Calculated properties

With DFT (PBEsol), we obtain for Bi3Se3O (P63/m, #176) a lowest zone-centre optic mode frequency (negative when imaginary) of 23.17 cm-1. With r2SCAN-L, we obtain for molybdenum at the titanium position (site 1 of 2) in HfTi5Nb2N8 (I4/mmm, #139) (substitution level 1/10) (remark: doubtful: it includes the strain energy of another functional's geometry) a substitution energy of 2.98 eV. With hybrid DFT (HSE06), we obtain for the (11-20) surface of BaCu2In (R-3m) (6.7 Å film) (remark: doubtful: it includes the strain energy of another functional's geometry) a γ_surf of 0.76 J/m². With vdW-DF2, we obtain for the (10-10) surface of Mg3ZnAl3 (P63/m) (13.7 Å film) (remark: doubtful: it includes the strain energy of another functional's geometry) a γ_surf of 0.53 J/m². With r2SCAN+SOC, we obtain for phosphorus at the antimony position in Ga4N2AsSb (P-4m2, #115) (substitution level 1/4) (remark: doubtful) a substitution energy of -1.31 eV. With DFT (PBEsol), we obtain for Ti2Cr (I4/mmm, #139) (remark: without LO-TO splitting) a highest-frequency Γ mode without LO–TO splitting of 278 cm-1. Calculations on the (100) surface of BaCa3Pd (I4mm) (5.7 Å film) with DFT (PBEsol) yield an EA of 2.45 eV. Calculations on sodium at the calcium position in CaGa4 (I4/mmm, #139) (substitution level 1/9) with hybrid DFT (HSE06) (remark: doubtful) yield an electronic density of states near the Fermi level (within about 0.4 eV) of 0.216 states/eV per atom. With DFT (PBEsol), we obtain for a neutral carbon-site vacancy in V3SiC (Pnma, #62) (simulation box of 40 atoms) an electronic density of states near the Fermi level (within about 0.4 eV) of 0.653 states/eV per atom. With MS1, we obtain for KYTe4 (P4/nbm, #125) a mean atomic volume of 34.9 Å^3/atom. With DFT (r2SCAN), we obtain for tellurium at the sulfur position (site 4 of 7) in Mg2Zn6S7Se (P3m1, #156) (substitution level 1/21) a calculated largest eigenvalue gap in the neighborhood of the Fermi level of 2.231 eV and a calculated gap between the highest occupied and lowest unoccupied levels of 2.231 eV. Calculations on Pd2AgSn2 (P-3m1, #164) with DFT-LDA yield a calculated band gap of 0.00 eV. With r2SCAN+rVV10, we obtain for a (010) slab of HfNbNiSi2 (C2/m, #12) (3.8 Å thick) an electronic density of states near the Fermi level (within about 0.2 eV) of 0.495 states/eV per atom. Calculations on a (110) slab of Rb2LaOsO6 (Fm-3m, #225) (6.0 Å thick) with HSE12s yield a work function Φ of 3.81 eV. With WC, we obtain for the (010) surface of Ca2PdAu (P21/m) (4.5 Å film) (remark: doubtful) an electronic density of states near the Fermi level (within about 0.2 eV) of 0.532 states/eV per atom. Calculations on bismuth at the arsenic position (site 2 of 2) in B5P2As2Sb (R3m, #160) (substitution level 1/6) with WC (remark: doubtful: it includes the strain energy of another functional's geometry) yield a substitution energy of 2.27 eV. With r2SCAN+SOC, we obtain for a neutral phosphorus-site vacancy in Ca4SnP (P4/mmm, #123) (24-atom supercell, elemental reference states) (remark: doubtful: it includes the strain energy of another functional's geometry) a formation energy E_f of 4.38 eV. Calculations on the (001) surface of RbMnO4 (Pnma) (11.4 Å film) with hybrid DFT (HSE06) yield a calculated lowest direct band-gap energy E_dir of 3.552 eV. With DFT (r2SCAN), we obtain for a neutral chromium-site vacancy (site 3 of 3) in Cr5S8 (C2/m, #12) (simulation box of 26 atoms) (remark: not the ground state; doubtful: the cells may be in different spin or electronic states, so their differences needn't come from the stated change) an electronic density of states near the Fermi level (within about 0.4 eV) of 0.346 states/eV per atom and a degree of spin polarisation around E_F of 92.55 %. With DFT (PBEsol), we obtain for HfFeIrGa (F-43m, #216) a bulk modulus K of 220 GPa. Calculations on FeCo8 (I4/mmm, #139) with PET-OMat-S (machine-learned potential) (remark: without LO-TO splitting) yield a highest-frequency Γ mode without LO–TO splitting of 249 cm-1. Calculations on the (010) surface of Hf2NiGe2 (C2/m) (5.9 Å film) with MACE-MPA-0 (machine-learned potential) yield a γ_surf of 1.89 J/m². With HISS, we obtain for a (110) slab of CaPd2Sb (Pnma, #62) (7.8 Å thick) an electronic density of states near the Fermi level (within about 0.2 eV) of 0.472 states/eV per atom. With DFT (PBEsol), we obtain for a (110) slab of Ru3RhAl4 (P4/mmm, #123) (10.5 Å thick) an electronic density of states near the Fermi level (within about 0.2 eV) of 0.798 states/eV per atom. With DFT (r2SCAN), we obtain for neutral antisite platinum on the gold sublattice in PtPd3Au2 (P4/mmm, #123) (24-atom supercell, elemental reference states) a formation energy E_f of 0.23 eV. Calculations on the (10-10) surface of Sr2Ag3In6 (P-62m) (7.3 Å film) with AM05 yield a work function Φ of 2.80 eV. With DFT (r2SCAN), we obtain for a (100) slab of LaPtAlSi2 (I4mm, #107) (6.5 Å thick) a mean nearest-neighbor separation of 2.584 Å, a film thickness t from the outermost nuclear positions of 4.583 Å and a shortest interatomic contact of 2.339 Å. With SCAN, we obtain for ZnCdV2O7 (C2, #5) (remark: doubtful) a hole effective mass (harmonic mean over directions) of 2.496 m_e. Calculations on MgCdSeTe (I212121) with TPSS yield a calculated largest eigenvalue gap in the neighborhood of the Fermi level of 1.459 eV and a calculated gap between the highest occupied and lowest unoccupied levels of 1.459 eV. Calculations on a (100) slab of Zr2MoGe2 (P4/mbm, #127) (10.2 Å thick) with optPBE-vdW yield a work function Φ of 4.13 eV. Calculations on a neutral Cu interstitial in ScAgP2O7 (C2) (33-atom cell, from the pure elements) with DFT (r2SCAN) (remark: doubtful: it includes the strain energy of another functional's geometry) yield a formation energy E_f of 4.12 eV. With DFT (r2SCAN), we obtain for a (101) film of LaPd4In2 (ca. 9 Å thick, in the ordered crystal's own setting, outermost In sites occupied by Ga) a work function Φ of 4.29 eV.